Task: estimate the DFT (r2SCAN) result for an O atom (bonded to 3 In and 1 Zn at 1.98 to 2.35 Å) in amorphous InGaZnO<sub>4</sub> generated with a cooling rate of 270 K/ps (defect-free, quenched sample 2) (remark: such values missed their lab check; a learned potential made the glass).
Answer: quadrupole coupling C_Q of ¹⁷O 2.76 MHz and field-gradient asymmetry η 0.88